DFT results

Calculations on CClN (space group Pmmn) with HSE06+D3 (remark: doubtful) yield a hole eff. mass (directional harmonic avg.) of 4.488 mₑ.

With r2SCAN meta-GGA, we obtain for Cs2MoBr5I (space group I4mm) a maximum local spin moment of 1.732 μB, a DOS near E_F (about ±0.2 eV) of 0.324 states/eV per atom and a spin polarization around the Fermi energy of 99.99 %.

Calculations on HNiTe2 (space group Pmn2_1, #31) with r2SCAN+rVV10 yield a DOS near E_F (about ±0.2 eV) of 0.293 states/eV per atom.

Calculations on MgCdSn4O6 (space group Pm, #6) with HSE06 hybrid DFT yield a calculated minimum direct band gap of 1.799 eV.

Calculations on HfPdSb (space group P-62m, #189) (ε_biax = +0.5% in the (0001) plane) with r2SCAN meta-GGA yield an ε_⊥ (normal to the (0001) plane) of -0.614 %.

Calculations on Zr3Ti3Ta2N2 (space group Fmmm, #69) with HISS yield a calculated bandgap energy of 0.00 eV.

With HSE06+D3, we obtain for CH5NS2 (space group Pc) (at 4 GPa) a calculated minimum direct band gap of 2.271 eV.

Calculations on Mo4CoNi3Si4 (space group Pm, #6) with MACE-MPA-0 (machine-learned potential) (remark: without LO-TO splitting) yield a highest optical phonon frequency at Γ of 364 cm-1.